Task: estimate the r2SCAN ΔSCF on HSE06 geometries result for a Zn atom (bonded to 4 O at 1.94 to 2.04 Å; 2.3 Å into the amorphous In3GaZn2O8 from the interface) in a stack of amorphous In3GaZn2O8 with an amorphous HfO2 overlayer (remark: atoms' shifts narrowly missed their lab check; one small model of the interface).
Answer: core-level Zn 2p binding-energy shift (relative to the mean line inside the amorphous In3GaZn2O8) 0.20 eV